| Crystal | Space group | Functional | Bulk modulus [GPa] |
|---|---|---|---|
| Mg2CdAs2 | P-4m2 | MACE-MPA-0 (machine-learned potential) | 53 |
| YSc2AlN4 | Cm | PBEsol | 184 |
| MnP2O6 | P-31m | MACE-MPA-0 (machine-learned potential) | 159 |
| Ba2ZrSnO6 | Fm-3m | rigid-ion Morse (force field) | 166 |
| ScGaAlN3 | P3m1 | MACE-MPA-0 (machine-learned potential) | 160 |
| AuCuSnBi | P3m1 | PET-OMat-S (machine-learned potential) | 70 |
| cubic BaZrO3 | Pm-3m | rigid-ion Morse (force field) | 181 |
| NaLiTaNbO6 | R3 | PBE | 58 |
| BaCd3O4 | Pm-3m | MACE-MPA-0 (machine-learned potential) | 109 |
| Sn6Ge3PbSi2 | C2 | PET-OMat-S (machine-learned potential) | 42 |
| Mg3NP | Pnma | PBE | 89 |
| ZnSiN2 | R3m | PET-OMAD-S+D3(BJ) (machine-learned potential) | 192 |
| GdCo3Ni2 | P6/mmm | PET-OMat-S (machine-learned potential) | 133 |
| SnPtS4 | C2/m | PET-MAD-S 1.6+D3(BJ) (machine-learned potential) | 45 |
| LiMgPdHg | F-43m | PBE | 72 |
| BiSbTe3 | Cm | SevenNet-0+D3(BJ) (machine-learned potential) | 41 |